Compound & Space group & System & Theory & Result \\
\hline
TaCo3 & I4/mmm & Mo substituting for Ta, 12.5% Mo & PBEsol+DMFT & largest lasting moment of a d shell in the paramagnet 0.450 μB; largest instantaneous moment of a d shell 1.753 μB \\
Hf$_5$MnFe$_4$ & P4/mmm & (110)-oriented surface, 4.4 Å thick & PBEsol+DMFT & largest lasting moment of a d shell in the paramagnet 2.296 μB; largest instantaneous moment of a d shell 2.851 μB \\
ScMnAlS$_4$ & Imma & neutral Sc$_{\mathrm{Mn}}$, supercell of 28 atoms & PBEsol+DMFT & largest lasting moment of a d shell in the paramagnet 4.753 μB; largest instantaneous moment of a d shell 4.779 μB \\
V$_2$Si$_2$O$_7$ & Fd$\bar{3}$m & N$_{\mathrm{O}}$ (next to 2 Si), 1 in every 28 substituted & PBEsol+DMFT & largest lasting moment of a d shell in the paramagnet 1.988 μB; largest instantaneous moment of a d shell 2.171 μB \\
KNaMoO$_2$F$_4$ & P4/nmm & - & PBEsol+DMFT & largest lasting moment of a d shell in the paramagnet 0.043 μB; largest instantaneous moment of a d shell 1.449 μB \\
Ti2AlC MAX phase & P63/mmc & - & PBEsol+DMFT & largest lasting moment of a d shell in the paramagnet 0.060 μB; largest instantaneous moment of a d shell 1.558 μB \\
Ru$_2$Co$_3$Ni & P3m1 & (11$\bar{2}$0)-oriented surface, 3.9 Å thick & PBEsol+DMFT & largest lasting moment of a d shell in the paramagnet 1.492 μB; largest instantaneous moment of a d shell 1.835 μB; mass enhancement of the quasiparticles 3.303 \\
Ti$_6$CN$_2$O$_3$ & P$\bar{1}$ & neutral v$_{\mathrm{Ti}}$ (next to 1 C, 2 N and 3 O), supercell of 36 atoms & PBEsol+DMFT & largest lasting moment of a d shell in the paramagnet 0.151 μB; largest instantaneous moment of a d shell 1.482 μB \\
TiAgAl$_2$ & P4/mmm & neutral Ti$_{\mathrm{Al}}$, supercell of 32 atoms & PBEsol+DMFT & largest lasting moment of a d shell in the paramagnet 0.389 μB; largest instantaneous moment of a d shell 1.696 μB \\
NiZnAs & F$\bar{4}$3m & neutral As$_{\mathrm{Ni}}$, supercell of 24 atoms & PBEsol+DMFT & largest lasting moment of a d shell in the paramagnet 0.041 μB; largest instantaneous moment of a d shell 0.934 μB \\
Co$_3$Ga$_2$Ge & Cmmm & - & PBEsol+DMFT & largest lasting moment of a d shell in the paramagnet 0.320 μB; largest instantaneous moment of a d shell 1.374 μB \\
Sc$_2$Co$_{12}$P$_7$ & P$\bar{6}$ & neutral Co$_{\mathrm{Sc}}$ (12-fold site), supercell of 42 atoms & PBEsol+DMFT & largest lasting moment of a d shell in the paramagnet 0.823 μB; largest instantaneous moment of a d shell 1.624 μB \\